{"compound": "In2O", "space_group": "#74", "method": "LAK", "remark": "doubtful: it includes the strain energy of another functional's geometry", "formation energy [eV/atom]": -0.7}
{"compound": "Sn4CuAg2Co", "space_group": "#156", "method": "PET-OMat-S (machine-learned potential)", "formation energy [eV/atom]": 0.0}
{"compound": "Ba2Ca2SbBiS", "space_group": "#107", "method": "r2SCAN", "formation energy [eV/atom]": -1.6}
{"compound": "CuSn6Te2", "space_group": "#189", "method": "PET-MAD-S 1.6 (machine-learned potential)", "formation energy [eV/atom]": 0.2}
{"compound": "Y2PrMg5", "space_group": "#139", "method": "PBEsol", "formation energy [eV/atom]": 0.0}
{"compound": "Pd6Te5S", "space_group": "#155", "method": "MS1", "formation energy [eV/atom]": -0.4}
{"compound": "Ta2TiMo9", "space_group": "Immm", "method": "SevenNet-l3i5 (machine-learned potential)", "formation energy [eV/atom]": -0.2}
{"compound": "Al2BiLaO6", "space_group": "#164", "method": "HSE06", "formation energy [eV/atom]": -2.6}
{"compound": "Cd6Se4TeS", "space_group": "#21", "method": "SevenNet-l3i5 (machine-learned potential)", "formation energy [eV/atom]": -0.6}
{"compound": "WRhNi2", "space_group": "I4/mmm", "method": "r2SCAN", "formation energy [eV/atom]": -0.1}
{"compound": "CuAuO2", "space_group": "#166", "method": "HSE06", "remark": "doubtful: it includes the strain energy of another functional's geometry", "formation energy [eV/atom]": 0.2}
{"compound": "Ba3OS2", "space_group": "P-3m1", "system": "P3m1 order with 17% unlike pairs", "method": "PBEsol", "formation energy [eV/atom]": -2.2}